{"compound": "amorphous Ga-Zn oxide (Ga:Zn = 1:2)", "system": "Ga atom (neighbours O at 1.82, 1.83, 1.87 and 1.90 Å; nearest metal Zn at 3.03 Å; 4.18 Å from the defect) at interstitial H (charge 0; as H on metal; nearest metals Zn at 1.7 Å, Ga at 1.9 Å, Ga at 2.7 Å, Zn at 2.9 Å and Ga at 2.9 Å)", "method": "LAK on r2SCAN geometries", "remark": "a learned potential made the glass; the structure isn't a minimum in HSE06; this form is never the stable one in HSE06", "spin-up minus spin-down s-electron count in the atomic PAW sphere [electrons]": 0.001, "l = 1 projected spin population in the atom's PAW augmentation sphere [electrons]": 0.004, "d-projected spin population within the atomic PAW sphere [electrons]": 0.002}
{"compound": "regular Si-Ge bond near the interface of SiO2 on Ge(001)", "system": "0.2 Å into the amorphous SiO2 from interface 2, total charge 0, reaction: Si-Ge + H2 → Si-H + H-Ge", "method": "r2SCAN + harmonic transition-state theory", "remark": "one path at one site in one model; only H's modes are counted; no tunnelling; not checked against measurements", "ratio of reverse rate constants for H and D, k_r(H)/k_r(D), at 125 °C": 2.5, "ratio of reverse rate constants for H and D, k_r(H)/k_r(D), at 400 °C": 1.9}